formula	space group	method	remark	heat of formation [eV atom⁻¹]
Hf5NbIn2	I4/mmm, tetragonal	r2SCAN	-	-0.11
In3Al2Sb5	R3m, rhombohedral	PBEsol	-	-0.08
PbBi2S4	R-3m, rhombohedral	PET-OMAD-S (machine-learned potential)	doubtful: it includes the strain energy of another functional's geometry	-0.43
Tl2InWO3F3	R3, rhombohedral	LDA	-	-2.02